Compound  Symmetry  Case  Functional  Remark  Result
tetragonal P4mm BaTiO3 (001) grown on a SrO-terminated SrRuO3(001) bottom electrode and capped with a Pt(001) top electrode, in short circuit  -  thickness 17 cation planes, TiO2 ending, SrRuO3 (cubic perovskite) and Pt (fcc) strained to fit the film, abrupt monodomain, downward polarization reached by spontaneous reversal of an initially upward one  r2SCAN+rVV10  the same calculation in HSE06 missed its lab check; sensitive to spin; a band edge is near the Fermi level in r2SCAN+rVV10, so carriers may spill into the film  Φn (P pointing away from the interface) 0.39 eV; electron injection barrier at the electrode to which the polarization points 0.21 eV; p-type SBH (polarization away from the interface) 1.83 eV; Schottky barrier for holes ΦBp (P toward the contact) 2.02 eV
gaseous SiMe3(NEt2)  -  name: (diethylamino)trimethylsilane  binary-encounter-Bethe (BEB) theory on G0W0 levels//ωB97X-D3(BJ)  not checked against measurements  Maxwellian EII rate coefficient at kT_e = 2 eV 6.9e-16 m³/s; Maxwellian EII rate coefficient at kT_e = 3 eV 5.4e-15 m³/s; Maxwellian EII rate coefficient at kT_e = 5 eV 3.6e-14 m³/s; Maxwellian EII rate coefficient at kT_e = 10 eV 1.9e-13 m³/s
wet-chemical oxidation of the Ge-Ge bond in a Ge(OH)3-GeH3 cluster representing germanium by aqueous ClO⁻  -  3 additional explicit water molecules, 1 M etchant, stepwise oxidation, alternative to the lowest pathway found  LC-ωPBE-D3(BJ)/SMD//B3LYP-D4  this method missed its lab check; only the oxidant's O transfer was searched, and its Cl transfer may be much faster; ωB97M-V's barriers for Ge and SiGe are far above those from measured etch rates  largest free energy barrier at 25 °C measured from the reactants or any preceding minimum 110.1 kJ/mol
β-Si3N4(10-10) with 4.5 NH2 and 4.5 NH per nm²  -  band of the Si-N stretch of NH2 bonded to Si (3 modes per cell), 1.3 nm² cell  rev-vdW-DF2  -  ⟨d⟩ of the stretching bonds 1.742 Å
adsorbed Cl atom on the Si-terminated TaSi2(10-12) surface precovered with 6.5 I atoms/nm²  -  1.53 nm² surface supercell  RPBE//rev-vdW-DF2  the same calculation in rev-vdW-DF2 missed its lab check on clean surfaces; the surface itself rearranges; the search may have missed a lower arrangement of the layer  binding energy to the surface (negative if bound) -1.99 eV; weakening of adsorption relative to the clean surface (positive if weaker) 1.12 eV
α-cristobalite SiO2(101) with 4.9 single silanols per nm²  -  band of the rock of CH3 bonded to C (the higher in wavenumber of 2 such; 2 modes per cell) at the reacting site after the step O-H* + Hf(MeCp)2Me(OMe) → O-Hf(MeCp)2Me* + MeOH, 1.6 nm² cell  GGA-PBEsol  not checked against measurements; the product may have lower forms; rough, from few k-points  per-cell infrared absorption intensity summed over x and y in the surface plane 16 km/mol
adsorbate-free (100) surface of Si0.5Ge0.5 with p(2×2)-ordered tilted dimers  -  N atom (bonded to 3 Si, and to Si of the surface) of intact adsorbed trisilylamine, surface concentration Γ = 0.82 nm⁻²  HSE06 ΔSCF on r2SCAN+rVV10 geometries  not checked against measurements; one random arrangement of the alloy; at best metastable, as a reacted form is lower  N 1s XPS peak shift in binding energy, referenced to N with 3 bonded Si neighbours in SiH3(NSi2H6) vapour 0.27 eV
a free-standing (001) film of 6 cation layers cut from polar orthorhombic (Pca21) ZrO2  -  polar axis c, with 1 × (O replaced by N on the positive face and O replaced by F on the negative face) per 27 Å² cell  one-shot HSE06 on r2SCAN+rVV10 orbitals and geometries  not checked against measurements; rough, as the bare film leaves this phase  energy change from the bare film (per pair of charges put on the faces, taking up HF and NH3 and giving off H2O, negative if favorable) 2.491 eV
SiH3CH3* → CH3* + SiH3* over NiSi(111) terminated by Ni and Si, cyclopentadienyl precoverage 1.9 nm⁻²  -  1.54 nm² surface supercell  rev-vdW-DF2  this method missed its lab check on clean surfaces' barriers; the clean surface was searched harder than the layer; only an estimate, as no saddle converged; the clean surface's cell may differ in width; it binds differently on the clean surface  difference in gas-referenced transition-state energy between the covered and clean surfaces (covered − clean) -0.33 eV
a-InGaZnO (In:Ga:Zn = 1:4:1)  -  O atom (bonded to 3 Ga; 3.54 Å from the defect) at an O vacancy (charge 0; the missing O was bonded to 2 Ga and 1 Zn; nearest metals Zn at 1.3 Å, Ga at 1.5 Å, Ga at 2.9 Å, Ga at 3.2 Å and Ga at 3.3 Å)  r2SCAN meta-GGA  not checked against measurements; a learned potential made the glass; with the core hole its sign may differ  initial-state oxygen 1s core-electron binding energy minus its mean value in the film without defects 0.83 eV; initial-state ΔBE(O 1s) vs. the same atom without the defect -0.07 eV
single yttrium atom on the (100) face of rhodium  -  -  GGA-PBEsol  the same calculation in r2SCAN+rVV10 missed its lab check on metal adatoms  Eb of the adatom relative to the free atom (negative = bound) -7.229 eV
diamond (C)  -  Zn(C) defect, N↑ − N↓ equivalent to 2 μB at q = 0 and 1 μB at q = -1  r2SCAN meta-GGA  the spin is unsure; such values missed their lab check  lattice relaxation energy in charge state 0, starting from the relaxed structure of charge state -1 0.12 eV; HR factor, q = 0, starting at the q = -1 geometry 1.9; effective phonon energy ħΩ in charge state 0, along the 0/-1 configuration coordinate 63 meV; lattice relaxation energy in charge state -1, starting from the relaxed structure of charge state 0 0.12 eV; HR factor, q = -1, starting at the q = 0 geometry 1.8; effective phonon energy ħΩ in charge state -1, along the 0/-1 configuration coordinate 65 meV
CH3C(CH2)(CH3)N* → CH3C(CH2)CH3* + N* on Si-terminated Mo3Si(110) with 14.8 Si/nm² preadsorbed  -  1.35 nm² surface supercell  harmonic transition-state theory on RPBE//rev-vdW-DF2  the surface itself rearranges; the layer rearranges into a higher form than its reference, and a lower one may exist; an adsorbed state may be short-lived; the layer rearranges into a lower form than its reference; the layer has a lower arrangement that the search missed; the barrier may be too low, as DFT didn't follow the whole path  log10 of the backward rate constant in site⁻¹ s⁻¹ at 300 °C and unit coverages 6.2
ferroelectric NbLiO3  -  Sr(Nb) defect  r2SCAN meta-GGA  -  shortest Sr–O bond length, q = +3 2.42 Å; Sr dopant offset from the lattice site at q = +3 0.29 Å; shortest Sr–O bond length, q = +1 2.31 Å; Sr dopant offset from the lattice site at q = +1 0.32 Å; shortest Sr–O bond length, q = -1 2.28 Å; Sr dopant offset from the lattice site at q = -1 0.30 Å
cubic SiC  F-43m  tungsten on the silicon sublattice at the Si-core 90° Shockley partial dislocation, Burgers vector 1/6⟨112⟩, line along ⟨110⟩, glide plane (111), core structure: glide set, with the double-period reconstruction, one defect per 12.3 Å of line  r2SCAN meta-GGA  not checked against measurements  (+1/0) transition level above the bulk valence band maximum for the defect at the dislocation core 1.22 eV; charge transition level ε(+2/+1) in the bulk, relative to the VBM 0.81 eV; charge transition level ε(+1/0) in the bulk, relative to the VBM 1.39 eV
one excess Zr atom in hydrogenated a-SiN at 20 at.% H  -  net charge +4, Fermi energy at midgap, cell average over ground-state sites  DD-PBE0 on r2SCAN geometries  not checked against measurements; the glass is a bond-switching model  dissolution energy with respect to a free Zr atom -2.23 eV
bcc W Σ11 (113)[1-10] symmetric tilt grain boundary containing Cl  -  W-site substitution at the site of greatest compression, GB area per solute 1.00 nm²  r2SCAN meta-GGA  this method missed its lab check; the solute relaxes over 1 Å off that site  segregation energy ΔE_seg from a bulk W substitutional site (negative if bound) -2.75 eV
a-InGaZnO (In:Ga:Zn = 1:2:1)  -  H atom (of a hydroxyl; nearest O at 1.005 and 1.61 Å; its O has Ga at 1.88 Å (which has 4 O), In at 2.11 Å (4 O)) at interstitial H (charge +1; as a hydroxyl; nearest metals Ga at 2.4 Å, Ga at 2.5 Å, In at 2.6 Å, Ga at 2.7 Å and In at 3.0 Å)  r2SCAN meta-GGA  such values missed their lab check, which had only other elements; a learned potential made the glass  ²H QCC (C_Q) 0.177 MHz; asymmetry parameter η of the electric field gradient tensor 0.09
OH/H-terminated Ge(100)-(2×1) (one of each per dimer, all OH on the same side of the dimer row)  -  C atom (in CH3; bonded to 3 H, and to Ge of the surface) of reacted InMe3 (split into C2H6In (on O) and CH3 (on Ge)), surface concentration Γ = 0.78 nm⁻²  r2SCAN on r2SCAN+rVV10 geometries  other products may be lower  ground-state Bader charge of C -0.35 e; Bader atomic charge q(C) in the core-hole final state, hole charge counted -1.21 e; screening electrons gained by the adsorbate with the core hole (Bader count, which overstates charge transfer) 0.45
Si–N bond rupture upon H3PO4 attack on the silicon nitride model compound Si(NH2)2(OH)-NHSiH3 in aqueous media  -  1 further explicit water, etchant at 1 mol/L, associative path  ωB97M-V/C-PCM//B3LYP-D4  this method missed its lab check; probably overstates the barrier, as another protonated group would leave first; ωB97M-V's Si-N barriers are far below those from measured etch rates  largest free energy barrier at 25 °C measured from the reactants or any preceding minimum 32.0 kJ/mol; lg(k/s⁻¹) per bond from Eyring theory at 25 °C and c(etchant) = 1 mol/L 7.2
HfZrO4  Pc  La on Zr's site next to Y on Zr's site, polar orthorhombic phase, Hf and Zr in alternate (001) planes, charge -1, spin 1/2, about C1 symmetry, nucleus: Zr with 7 O at 2.05 to 2.21 Å, 3.11 Å from the atom with the most spin  r2SCAN on HSE06 geometries  this charge is never the stable one  CQ(⁹¹Zr) 12.2 MHz; Voronoi spin population of the atom -0.006 electrons
free-standing α-PbO2-type (Pbcn) SnO2(100) slab with 2 cation layers  -  indexed with a = 4.7 Å, b = 5.7 Å, c = 5.2 Å, no adsorbates  r2SCAN+rVV10  the same calculation in HSE06 missed its lab check; the k-mesh can miss a band edge  mean bulk-based ionization potential (IP) of the top and bottom surfaces 8.77 eV
A-La2O3  -  O(i) defect, N↑ − N↓ equivalent to 1 μB at q = +1 and 0 μB at q = 0  r2SCAN meta-GGA  one charge is never the lowest (negative U); one charge would lose its carrier to a band; from an extrapolated curve; such values missed their lab check  lattice relaxation energy in charge state +1, starting from the relaxed structure of charge state 0 0.59 eV; HR factor, q = +1, starting at the q = 0 geometry 27
cubic AlNb3  Pm-3n  freestanding 0.72-nm-thick (100)-oriented thin film, 5-layer slab, Al/Nb-terminated on both sides  PBEsol on rescaled r2SCAN geometries  functionals differ widely on its moments  maximum atomic magnetic moment 0.00 Bohr magnetons